Calculated properties

We ran DFT (r2SCAN) on Zr2Mn12GaSn11(10-10) (space group P-6m2, #187) and found that its γ_surf is 1.00 J m-2. When Zn3TeS2 (space group Cc, #9) is calculated with hybrid DFT (HSE06), the cell volume per atom is 22.7 Å³/atom.